First-principles data

Rb2PdSe2 (100) surface [Immm], t_film = 7.6 Å; TASK; ionization potential: 2.5 eV
Ti4Fe2Ir4Pd2ZnGa3 [Fmm2]; HSE06; total magnetic moment per atom: 0.2 μ_B/atom
Ag4SnSe5 [I4/m], neutral antisite silver on the tin sublattice, vs. pure elements, 40 atoms/cell; LDA (remark: doubtful: it includes the strain energy of another functional's geometry); defect formation energy: 1.2 eV
Zr2Mo2C3 [R3m]; r²SCAN; volume per atom: 13 Å³/atom
NiCu2Al2 [R-3m], nickel-site cobalt, 1 in every 7 substituted; r²SCAN; substitution energy E_sub: 0.1 eV
CaMoO4 (110) surface [I4_1/amd], t_film = 7.8 Å; MS1 (remark: doubtful: it includes the strain energy of another functional's geometry); E_surf: 0.5 J/m2
Mo3B4 [Immm]; LDA; near-Fermi-level density of states (DOS, window half-width ≈ 0.4 eV): 0.422 states/eV per atom
SrCa2Zn9 [C2/m]; HSE06; near-Fermi-level density of states (DOS, window half-width ≈ 0.4 eV): 0.366 states/eV per atom
Fe6GaSi [P4/mmm]; r²SCAN; calculated energy band gap: 0.0 eV
Sc3Cu2Al7 [C2/m], neutral scandium vacancy defect (16-fold site), vs. pure elements, 36 atoms/cell; r2SCAN-L (remark: doubtful: it includes the strain energy of another functional's geometry); defect formation energy: 2.8 eV
Hf5In [P4/mmm], hafnium-site scandium (site 3 of 3), 1 in every 20 substituted; OFR2; near-Fermi-level density of states (DOS, window half-width ≈ 0.4 eV): 1.048 states/eV per atom
Ti2SnN [P6_3/mmc], neutral nitrogen vacancy defect, vs. pure elements, 32 atoms/cell; SevenNet-l3i5 (machine-learned potential); defect formation energy: 4.0 eV